First-principles data

Q: What does r2SCAN+rVV10 give for the VPS₄ bilayer?
A: The normal stiffness per unit area is 45.0 GPa/nm, the shear stiffness is 17.2 GPa/nm and the vdW gap between facing atomic planes is 2.46 Å.